Within RPBE//rev-vdW-DF2, surface-bound MoOBr3 on silicon-terminated Mo3Si(110) (remark: the same calculation in rev-vdW-DF2 missed its lab check on binding energies; some starts fell apart, so it may be short-lived) is found to have a harmonic free energy of adsorption at 10 Pa (200 °C) of 0.09 eV, a harmonic free energy of adsorption at 10 Pa (300 °C) of 0.41 eV and a harmonic free energy of adsorption at 10 Pa (400 °C) of 0.72 eV.
Within optB88-vdW//rev-vdW-DF2, CH3NCH2 adsorbed on Al-terminated θ-CuAl2(001) (remark: the same calculation in rev-vdW-DF2 missed its lab check on binding energies) is found to have a harmonic free energy of adsorption at 10 Pa (200 °C) of -1.08 eV, a harmonic free energy of adsorption at 10 Pa (300 °C) of -0.80 eV and a harmonic free energy of adsorption at 10 Pa (400 °C) of -0.52 eV.
surface-bound AlHBr2 on aluminum-terminated Al3Ti(110) was studied in RPBE//rev-vdW-DF2 (remark: the same calculation in rev-vdW-DF2 missed its lab check on binding energies), where its harmonic free energy of adsorption at 10 Pa (200 °C) equals -0.06 eV, its harmonic free energy of adsorption at 10 Pa (300 °C) equals 0.21 eV and its harmonic free energy of adsorption at 10 Pa (400 °C) equals 0.47 eV.
Within rev-vdW-DF2, MoO2I2 adsorbed on Mo(321) (remark: this method missed its lab check on binding energies) is found to have a harmonic free energy of adsorption at 10 Pa (200 °C) of -5.63 eV, a harmonic free energy of adsorption at 10 Pa (300 °C) of -5.34 eV and a harmonic free energy of adsorption at 10 Pa (400 °C) of -5.05 eV.
Within rev-vdW-DF2, SiF3I* on tetragonal MoSi2(110) (Mo/Si termination) (remark: this method missed its lab check on binding energies) is found to have a harmonic free energy of adsorption at 10 Pa (200 °C) of 0.43 eV, a harmonic free energy of adsorption at 10 Pa (300 °C) of 0.67 eV and a harmonic free energy of adsorption at 10 Pa (400 °C) of 0.91 eV.
Within RPBE//rev-vdW-DF2, CH2CHCHCH2 adsorbed on Ru(10-15) (remark: the same calculation in rev-vdW-DF2 missed its lab check on binding energies) is found to have a harmonic free energy of adsorption at 10 Pa (200 °C) of -0.70 eV, a harmonic free energy of adsorption at 10 Pa (300 °C) of -0.43 eV and a harmonic free energy of adsorption at 10 Pa (400 °C) of -0.16 eV.
Within rev-vdW-DF2, surface-bound CH3CH(CH3)CH3 on aluminum-terminated RuAl(100) (remark: this method missed its lab check on binding energies) is found to have a harmonic free energy of adsorption at 10 Pa (200 °C) of 0.71 eV, a harmonic free energy of adsorption at 10 Pa (300 °C) of 0.92 eV and a harmonic free energy of adsorption at 10 Pa (400 °C) of 1.13 eV.
CH2CO* on the Si-terminated RhSi(011) surface (MnP structure type, axes b < a < c) was studied in r2SCAN+rVV10//rev-vdW-DF2 (remark: the same calculation in rev-vdW-DF2 missed its lab check on binding energies), where its harmonic free energy of adsorption at 10 Pa (200 °C) equals -0.54 eV, its harmonic free energy of adsorption at 10 Pa (300 °C) equals -0.25 eV and its harmonic free energy of adsorption at 10 Pa (400 °C) equals 0.03 eV.